First-principles data

| Compound | Symmetry | Functional | Magnetic moment [μB/atom] |
|---|---|---|---|
| BiClMn2 | P4mm | RPBE | 0.00 |
| BaMnO6SnSr | P3m1 | GGA-PBEsol | 0.30 |